MACE-MPA-0 (machine-learned potential) gives PrCuSb₂ (P4/nmm) a volume of 24.6 Å³/atom.